Task: estimate the LDA result for the (110) facet of TaW2Co2NiB3 (P21/c) (nonmagnetic calculation).
Answer: WF 4.83 eV

Q: What does r2SCAN give for the (110) facet of ZnZr8N4 (I4/m)?
A: The WF is 3.63 eV.

Q: What does r2SCAN give for the (100) facet of Sc2NiGa2 (Amm2) (nonmagnetic calculation)?
A: The WF is 2.77 eV.

Task: estimate the r2SCAN result for the (211) facet of Ta2WB2 (P4/mbm).
Answer: WF 4.25 eV

Task: estimate the PBEsol result for the (110) surface of Ti4Ge3 (I-43d).
Answer: WF 3.56 eV

Q: What does r2SCAN give for the (001) facet of HfPt5Al2 (I4/mmm)?
A: The WF is 3.64 eV.

Q: What does r2SCAN+rVV10 give for the (10-2) surface of Pr3NiTe (P21/m) (no spin)?
A: The WF is 2.79 eV.

Task: estimate the r2SCAN result for the (101) facet of LiCr4N5 (I4/m).
Answer: WF 4.15 eV